Computed values

DFT-r2SCAN run on TaAsCl [R3m], two-dimensional (2D) nanosheet, 2 layers (remark: doubtful) finished: work function = 5.12 eV
PET-OMat-S (machine-learned potential) run on Ge2STe [Cm] finished: atomic volume = 25.0 Å^3/atom
DFT-PBE run on Hf4CN2 [I-4m2], neutral missing Hf atom (5-fold site), 35-atom cell finished: density of states within about 0.4 eV of the Fermi energy = 0.452 states/eV per atom
DFT-PBEsol run on BiS2 (001) surface [C2/m], 22.0 Å film finished: E_vac − E_CBM = 3.91 eV